Calculations on Co on Sn's site in rutile SnO2 (P42/mnm) (charge 0, spin 1/2, about D2h symmetry, nucleus: Sn with 6 O at 2.06 to 2.07 Å, 5.74 Å from the atom with the most spin, mean of 8 alike) with DD-PBE0 on HSE06 geometries (remark: the isotropic part lacks core polarization) yield an isotropic component of the tin-119 hyperfine tensor of -4.00 MHz and a ¹¹⁹Sn dipolar hyperfine coupling T (A∥ = a_iso + 2T) of -0.10 MHz.